| crystal | symmetry | functional | nearest neighbours (N–H) [Å] | nearest neighbours (H–C) [Å] | nearest neighbours (H–Cl) [Å] | nearest neighbours (Cu–Cl) [Å] |
|---|---|---|---|---|---|---|
| C10H22Cl4Cu2N2 | P21/c | r²SCAN+rVV10 | 1.03 | 1.09 | 2.12 | 2.20 |